When CrRh4IrGa2 (space group P4/mmm) is calculated with r2SCAN meta-GGA, the nearest-neighbour bond length d(Cr–Rh) is 2.62 Å, the nearest-neighbour bond length d(Rh–Ga) is 2.62 Å and the nearest-neighbour bond length d(Rh–Ir) is 2.69 Å.
When Fr2AgAsS4 (space group P-1) is calculated with r2SCAN+rVV10, the nearest-neighbour bond length d(As–S) is 2.16 Å, the nearest-neighbour bond length d(Ag–S) is 2.46 Å and the nearest-neighbour bond length d(Fr–S) is 3.46 Å.